Calculated properties

- NbTe4 (C2/c), Sn substituting for Nb, 1 in 6: DFT-PBEsol energy of substitution 2.34 eV
- Cu₂Al₂S₃Te (No. 5): DFT-PBEsol electron effective mass 0.22 m_e
- AlB2-type ZrB2 (P6/mmm), V substituting for Zr, 1 in 8: TM (remark: doubtful: it includes the strain energy of another functional's geometry) energy of substitution 1.71 eV
- HfIrGe (No. 186): PET-OMat-S (machine-learned potential) compression modulus 156 GPa
- MnFeZrSi₂ (No. 119), Mo-on-Zr substitution (Mo(Zr)), 1 in 5: DFT-PBEsol energy of substitution 2.77 eV
- (101̄1) NiSn surface (No. 191), 11.4 Å film: DFT (LDA) work function φ 4.76 eV
- manganese aluminum (No. 221), Be-on-Mn substitution (Be(Mn)), 6.25% Be: HISS DOS near E_F (about ±0.4 eV) 0.273 states/eV per atom, spin polarization around the Fermi energy -45.89 %, net spin magnetic moment per cell 55.02 μB, largest atomic spin magnetic moment 4.088 μB
- (100) Pd₂AuIn₂ surface (No. 127), 11.1 Å film: WC DOS near E_F (about ±0.2 eV) 0.363 states/eV per atom
- (110) Ag₄Al surface (No. 87), 9.0 Å film: DFT (LDA) (remark: doubtful) DOS near E_F (about ±0.2 eV) 0.315 states/eV per atom
- Ru4Co (R-3m): PET-OMat-S (machine-learned potential) compression modulus 255 GPa
- (110) Mg₂LaPd surface (No. 63), 11.9 Å film: optB88-vdW DOS near E_F (about ±0.2 eV) 0.759 states/eV per atom
- NiAgIn₂ (No. 44): optB86b-vdW DOS near E_F (about ±0.2 eV) 0.444 states/eV per atom, avg. Fermi velocity v_F 7.308 10⁵ m/s
- Ca₅VO₆ (No. 12), neutral Ca-site vacancy (v(Ca)) (site 1 of 3), 36-atom cell: DFT-HSE06 (remark: not the ground state; doubtful) theoretical max. energy gap near E_F 1.403 eV
- VAgGa (No. 129), Mo-on-vanadium substitution (Mo(V)), 1 in 8: HSEsol DOS near E_F (about ±0.4 eV) 0.317 states/eV per atom
- Rb2Cu2HfTe4 (C222), Bi substituting for Te, 1 in 16: DFT-HSE06 energy of substitution 2.12 eV
- Pt₆AgIn (No. 123), neutral In-site vacancy (V(In)), 32-atom cell, from the pure elements: DFT-r2SCAN energy of formation 2.54 eV